amorphous WO3, one H2 molecule by r2SCAN on r2SCAN+rVV10 geometries (remark: not checked against measurements; a learned potential made the glass; its cells are open ones, with large voids; in some cells a lower path may be missing, or a structure isn't fully relaxed, or the top is approximate, as no saddle converged) -> median diffusion barrier over 3 cells (highest point on the lowest-barrier path through the glass, relative to the lowest-energy site) 0.06 eV
bare buckled-dimer Si(100)-p(2×2) surface, band of the Si-N stretch of N bonded to two C, Hf and Si (one mode per cell) at the reacting site after the step HfCp(NMe2)3 → Hf(C5H5)(NMe2)2* + NMe2*, in-plane cell area of 1.2 nm² by rev-vdW-DF2 (remark: the product may have lower forms) -> harm. freq. 536 1/cm
layered hexagonal GaN alloyed with Zn and Sn (8.33% and 8.33% of the cation sublattice, respectively), flat layers imposed, fully relaxed, single Ga40Zn4Sn4N48 SQS by HSE06 on r2SCAN+rVV10 geometries (remark: not checked against measurements) -> energy relative to the wurtzite-type (B4) structure 424.0 meV per formula unit
[Ag(C2H8N2)(OH)](aq), distorted T-shaped, singlet, ligand bound by 2 amine N; ligand, in any protonation state: ethylenediamine by B3LYP-D4/C-PCM with no outer waters -> shortest Ag–amine N bond distance 2.197 Å, longest Ag–N bond to the ligand's amino group 2.678 Å, Ag–OH bond length 2.113 Å
W_Ga + H near the interface of amorphous HfO2 on amorphous InGaZnO4, in the amorphous InGaZnO4, 6.1 Å away from interface 1 by hybrid DFT (HSE06) (remark: one site in one model; this method missed its lab check) -> 183W isotropic hyperfine interaction at the main spin-bearing atom, charge state +3 -113.9 MHz
PH3 adsorbed on Al/Cu-terminated θ-CuAl2(101) by r2SCAN+rVV10//rev-vdW-DF2 (remark: the same calculation in rev-vdW-DF2 missed its lab check on binding energies) -> harmonic Gibbs free energy of adsorption at 10 Pa and 200 °C 0.36 eV, harmonic Gibbs free energy of adsorption at 10 Pa and 300 °C 0.59 eV, harmonic Gibbs free energy of adsorption at 10 Pa and 400 °C 0.81 eV
MoN (space group Pnma), C trapped at a vacancy of N by r2SCAN+rVV10 on rescaled r2SCAN geometries (remark: not checked against measurements) -> common logarithm of the vacancy content per matrix atom that puts half of the C in C–vacancy complexes at 100 °C -61.9, common logarithm of the vacancy content per matrix atom that puts half of the C in C–vacancy complexes at 400 °C -34.2, common logarithm of the vacancy content per matrix atom that puts half of the C in C–vacancy complexes at 800 °C -21.3
SiC (space group P6_3mc, no. 186), 6H polytype, pure shear stress on the (0001) plane in the [1-100] direction by DFT (r2SCAN) (remark: this method missed its lab check) -> ratio of ideal shear strength to shear modulus 0.187
alpha-Al2O3 (space group R-3c, no. 167), La_Al-Mg_Al associate, charge 0, spin 1/2, about C1 symmetry, nucleus: La with 10 O at 2.14 to 3.01 Å, part of the defect, 4.1 Å from the atom with the most spin by PBEsol on HSE06 geometries -> local spin population from Voronoi analysis 0.044 electrons
the reaction Mo((CH3)3CN)2(N(CH3)2)2* → Mo((CH3)3CN)2(N(CH3)2)* + N(CH3)2* on Si-terminated tetragonal MoSi2(112) precovered with 2.4 N(CH3)2 per nm², 1.65 nm² cell by harmonic transition-state theory on optB88-vdW//rev-vdW-DF2 (remark: the same calculation in rev-vdW-DF2 missed its lab check on clean surfaces' barriers; the surface itself rearranges; the layer rearranges into a higher form than its reference, and a lower one may exist; may be too fast, as any rise to the separated fragments isn't counted) -> log10 of the forward rate coefficient in s⁻¹ at 200 °C 2.7, log10 of the forward rate coefficient in s⁻¹ at 300 °C 4.3, log10 of the forward rate coefficient in s⁻¹ at 400 °C 5.5, log10 of the reactive sticking probability at 300 °C, assuming no blocking by the layer 0.0
fluorinated monoclinic ZrO2(-111), with 18.0 F per nm², top Zr atom (originally bonded to 6 F; already out on the surface, 6.4 Å from its lattice site) carrying 2 dmae (the surface has 2 F fewer; dmae = 2-dimethylaminoethoxide), in a rebuilt form of the surface, 1.33 nm² cell by r2SCAN+rVV10 (remark: includes a rearrangement of the surface; the surface has many rebuilt forms, and lower ones may exist; the surface is metastable, as it has a lower form) -> atoms-in-molecules (AIM) Bader charge of Zr 2.71 e, total net charge on the ligands (Bader) -1.04 e, outward movement of the Zr atom -0.71 Å, minimum Zr-surface bond length 2.09 Å, number of remaining Zr–surface bonds 3
gaseous Ni(MeCp)(OH), name: hydroxo(methylcyclopentadienyl)nickel by CCSD(T)//ωB97X-D3(BJ) (remark: not checked against measurements) -> ionization energy without geometry relaxation 8.08 eV, adiabatic ionization potential 7.75 eV, vertical EA 0.79 eV, electron affinity E(optimized neutral) − E(optimized anion) 1.05 eV, E(neutral) − E(anion) at the anion's equilibrium geometry 1.81 eV
low-density non-crystalline InGaZnO4 (mass density 5.24 g/cm³), Zn atom (bonded to 4 O; 2.96 Å from the defect) at an O vacancy holding one H (charge -1; as H on metal; the missing O was bonded to 1 In, 1 Ga and 1 Zn; nearest metals Ga at 1.5 Å, Zn at 1.7 Å, In at 2.3 Å, Zn at 3.0 Å and Zn at 3.3 Å) by DFT (r2SCAN) (remark: not checked against measurements; a learned potential made the glass; it may ionize in a larger cell; metals trap two of the electrons, and in HSE06 such forms are almost never as stable as charge +1; without the cell's charged background, about 0.2 eV higher per unit of positive charge; with the core hole its sign may differ) -> initial-state contribution to the Zn 1s binding energy shift from the average over Zn atoms in the defect-free film 0.12 eV, initial-state contribution to the Zn 1s binding energy shift, referenced to the same atom with no defect present -0.14 eV
Pd2In (space group Pnma, no. 62), (011) surface orientation, [100] transport direction, no grain boundaries, purely diffuse surface scattering by r2SCAN + a Boltzmann size-effect model (remark: not checked against measurements; its bulk resistivity comes from a calculation that missed its lab check) -> ρ(295 K) of a square wire, w = h = 5 nm 85.5 micro-ohm cm, ρ(295 K) of a square wire, w = h = 10 nm 54.4 micro-ohm cm, ρ(295 K) of a square wire, w = h = 20 nm 38.3 micro-ohm cm
a-In–Ga–Zn–O with cation ratio In:Ga:Zn = 2:3:1, In atom (bonded to 5 O at 2.01 to 2.58 Å), defect-free quenched configuration #8 by DFT (r2SCAN) (remark: such values missed their lab check, which had only other elements; a learned potential made the glass) -> ¹¹⁵In quadrupolar coupling constant C_Q -288 MHz, asymmetry η_Q of the quadrupole coupling tensor 0.52
gaseous MoCl(CO)5, name: pentacarbonylchloromolybdenum by binary-encounter-Bethe (BEB) theory on G0W0 levels//ωB97X-D3(BJ) (remark: not checked against measurements) -> Maxwellian-averaged ionization rate coefficient at an electron temperature of 2 eV 8.8e-16 m³/s, Maxwellian-averaged ionization rate coefficient at an electron temperature of 3 eV 5.8e-15 m³/s, Maxwellian-averaged ionization rate coefficient at an electron temperature of 5 eV 3.3e-14 m³/s, Maxwellian-averaged ionization rate coefficient at an electron temperature of 10 eV 1.6e-13 m³/s